First-principles data

[PBEsol on HSE06 geometries] m-ZrO2, Y at the Zr position neighboring Nb at the Zr position, charge -1, spin 1/2, about C1 symmetry, nucleus: Zr with 7 O at 2.05 to 2.28 Å, 3.42 Å from the atom with the most spin (remark: not checked against measurements): quadrupolar coupling constant of ⁹¹Zr = -22.4 MHz
[PBEsol on HSE06 geometries] o-HfO2 in Pca21, Zr at the Hf position neighboring Zr at the Hf position, charge -1, spin 1/2, about C1 symmetry, nucleus: Zr with 7 O at 2.08 to 2.27 Å, part of the defect and with the most spin (remark: not checked against measurements; the electron may be partly the host's own): quadrupolar coupling constant of ⁹¹Zr = 25.7 MHz
[HSE06] hexagonal La2O3, Zr at the La position neighboring F at the O position, charge +1, spin 1/2, on the O site with 6 La at a mean 2.73 Å, about C1 symmetry, nucleus: Zr with 5 O at 2.06 to 2.16 Å, part of the defect and with the most spin (remark: not checked against measurements): quadrupolar coupling constant of ⁹¹Zr = -68.9 MHz, asymmetry of the EFG tensor = 0.49
[r2SCAN on HSE06 geometries] ZrSiO4 in I41/amd, N at the O position neighboring F at the O position, charge +1, spin 1/2, about Cs symmetry, nucleus: Zr with 6 O at 2.05 to 2.25 Å, 1 N at 2.30 Å and 1 F at 2.34 Å, 2.3 Å from the atom with the most spin: quadrupolar coupling constant of ⁹¹Zr = -43.7 MHz, integrated spin magnetization in the atom's Voronoi volume = -0.015 electrons